First-principles data

compound	symmetry	system	functional	remark	result
one Rh atom on free-standing monolayer 1H-MoS2 with one S vacancy in the upper face, at 4% biaxial tension	-	-	RPBE on r²SCAN+rVV10 geometries	the same calculation in r2SCAN+rVV10 missed its lab check	−ΔE$_{ads}$ at the most stable site, relative to the free atom 4.27 eV; penetration transition-state energy vs. free atom -1.40 eV; relative energy of the deepest site (zero: adatom on pristine sheet) -1.66 eV; energy of the penetration transition state referenced to the adatom on the pristine sheet 1.21 eV
Cu	Fm-3m	C-F pair (interstitial C and F on Cu's site), 108-site supercell, 2.61 Å apart, sharing no host neighbours, C beside 5 Cu	RPBE on rescaled r²SCAN geometries	not checked against measurements	binding energy (positive for attraction) -0.022 eV
one bismuth atom on an unsupported InSe monolayer with one selenium vacancy on the upper side	-	-	r²SCAN+rVV10	this method missed its lab check	−ΔE$_{ads}$ at the most stable site, relative to the free atom 2.56 eV; lowest-energy-site energy with respect to bulk bismuth -0.01 eV; relative energy of the deepest site (zero: adatom on pristine sheet) -2.28 eV
one Zn atom on suspended single-layer 1H-TaS$_2$ with one O substituting for S on the upper side	-	-	r²SCAN+rVV10 on rev-vdW-DF2 geometries	this method missed its lab check; noisy, as this method makes the sheet falsely magnetic	−ΔE$_{ads}$ at the most stable site, relative to the free atom 1.18 eV; penetration transition-state energy vs. free atom 2.03 eV; relative energy of the deepest site (zero: adatom on pristine sheet) -0.26 eV; energy of the penetration transition state referenced to the adatom on the pristine sheet 2.96 eV
single Ni atom on free-standing graphene with a double vacancy in its 555-777 reconstruction	-	-	r²SCAN+rVV10	this method missed its lab check	−ΔE$_{ads}$ at the most stable site, relative to the free atom 2.23 eV; penetration transition-state energy vs. free atom -0.13 eV; lowest-energy-site energy with respect to bulk nickel 2.62 eV; saddle-point energy for Ni permeation through the sheet, relative to bulk Ni 4.72 eV; relative energy of the deepest site (zero: adatom on pristine sheet) -1.04 eV; energy of the penetration transition state referenced to the adatom on the pristine sheet 1.07 eV
Mg adatom on free-standing graphene with a hexavacancy (one six-membered ring missing) whose 6 rim atoms are replaced by O	-	-	rev-vdW-DF2 on r²SCAN+rVV10 geometries	the same calculation in r2SCAN+rVV10 missed its lab check	−ΔE$_{ads}$ at the most stable site, relative to the free atom 0.19 eV; penetration transition-state energy vs. free atom 0.12 eV; relative energy of the deepest site (zero: adatom on pristine sheet) -0.03 eV; energy of the penetration transition state referenced to the adatom on the pristine sheet 0.27 eV
one Cu atom on a free-standing h-BN sheet, one layer thick, with a 21.8° grain boundary built from 5-7 dislocation cores with B-B bonds	-	-	HSE06+rVV10 on r²SCAN+rVV10 geometries	the same calculation in r2SCAN+rVV10 missed its lab check	−ΔE$_{ads}$ at the most stable site, relative to the free atom 0.80 eV; penetration transition-state energy vs. free atom 2.89 eV; relative energy of the deepest site (zero: adatom on pristine sheet) -0.54 eV; energy of the penetration transition state referenced to the adatom on the pristine sheet 3.15 eV
rhodium	Fm$\bar{3}$m, No. 225	Al_Rh-O_i pair, supercell of 108 sites, d$_{pair}$ = 1.76 Å, no host neighbors in common, CN(O–Rh) = 3	r2SCAN	not checked against measurements; the interaction reaches far, so further shells and periodic images may matter	binding energy (positive for attraction) 0.856 eV
single Ca adatom on suspended graphene with a six-atom vacancy formed by removing one hexagonal ring	-	-	r²SCAN+rVV10	this method missed its lab check	−ΔE$_{ads}$ at the most stable site, relative to the free atom 6.64 eV; lowest-energy-site energy with respect to bulk calcium -4.40 eV; relative energy of the deepest site (zero: adatom on pristine sheet) -5.45 eV
isolated Ta atom on a suspended pristine 1H-NbS$_2$ monolayer	-	-	rev-vdW-DF2	the same calculation in r2SCAN+rVV10 missed its lab check	−ΔE$_{ads}$ at the most stable site, relative to the free atom 7.92 eV; penetration transition-state energy vs. free atom -5.77 eV; lowest-energy-site energy with respect to bulk tantalum 0.33 eV; saddle-point energy for Ta permeation through the sheet, relative to bulk Ta 2.48 eV
aluminum	Fm$\bar{3}$m, No. 225	Ru-F complex (substitutional Ru and off-center substitutional F on two Al sites), supercell of 108 sites, pair distance 3.44 Å, ideal sites 4.88 Å apart, 2 shared host neighbours, F with 3 neighbouring Al	r2SCAN	this method missed its lab check on indium's pairs in Cu and Ag; may include binding to the vacancy beside F; may not be converged with the k-mesh	binding energy (positive for attraction) 0.107 eV
copper dialuminide	I4/mcm, No. 140	pair of O atoms occupying interstitial sites, θ-phase supercell with 96 sites, d(O–O) = 4.83 Å, no host neighbors in common, O–Al CN = 4 for each O	PBEsol on rescaled r²SCAN geometries	not checked against measurements	binding energy (positive for attraction) -0.040 eV
isolated V atom on a suspended pristine 1H-MoSe$_2$ monolayer	-	-	r²SCAN+rVV10	this method missed its lab check	−ΔE$_{ads}$ at the most stable site, relative to the free atom 2.25 eV; lowest-energy-site energy with respect to bulk vanadium 2.66 eV
single Pd atom on freestanding 1T-HfSe$_2$ monolayer with one Se vacancy in the top Se layer	-	-	r²SCAN+rVV10	this method missed its lab check	−ΔE$_{ads}$ at the most stable site, relative to the free atom 5.40 eV; penetration transition-state energy vs. free atom -3.40 eV; lowest-energy-site energy with respect to bulk palladium -0.96 eV; saddle-point energy for Pd permeation through the sheet, relative to bulk Pd 1.04 eV; relative energy of the deepest site (zero: adatom on pristine sheet) -1.79 eV; energy of the penetration transition state referenced to the adatom on the pristine sheet 0.21 eV
single Pd atom on suspended single-layer 1H-NbS$_2$ with one V_S in the top face	-	-	rev-vdW-DF2	the same calculation in r2SCAN+rVV10 missed its lab check	−ΔE$_{ads}$ at the most stable site, relative to the free atom 3.68 eV; penetration transition-state energy vs. free atom -1.74 eV; lowest-energy-site energy with respect to bulk palladium 0.34 eV; saddle-point energy for Pd permeation through the sheet, relative to bulk Pd 2.28 eV; relative energy of the deepest site (zero: adatom on pristine sheet) -0.37 eV; energy of the penetration transition state referenced to the adatom on the pristine sheet 1.57 eV
one Ag adatom on free-standing graphene with an isolated C vacancy at a biaxial tensile strain of 6%	-	-	rev-vdW-DF2 on r²SCAN+rVV10 geometries	the same calculation in r2SCAN+rVV10 missed its lab check	−ΔE$_{ads}$ at the most stable site, relative to the free atom 3.01 eV; penetration transition-state energy vs. free atom -1.81 eV; relative energy of the deepest site (zero: adatom on pristine sheet) -2.79 eV; energy of the penetration transition state referenced to the adatom on the pristine sheet -1.59 eV